Computed values

According to PBE0@PBE, sphalerite (ZnS) has a theoretical lowest direct bandgap of 4.069 eV. Experimentally, it has a band gap of 3.67 eV (sphalerite).